Task: estimate the RPBE result for the (02$\bar{2}$1) surface plane of intermetallic NiAuIn$_{2}$ (space group P$\bar{3}$m1, #164) (no spin).
Answer: surface energy γ 0.65 J/m²

Task: estimate the r²SCAN+rVV10 result for the (101) surface of Rb2SbBr5 (space group Pnma).
Answer: surface energy γ 0.16 J/m²

Q: What does r2SCAN meta-GGA give for the (11$\bar{2}$1) surface plane of hexagonal V$_{2}$N?
A: The surface energy γ is 2.44 J/m².

Task: estimate the DFT (PBEsol) result for the (131) surface plane of intermetallic NbRe (space group Cmmm, #65).
Answer: surface energy γ 3.14 J/m²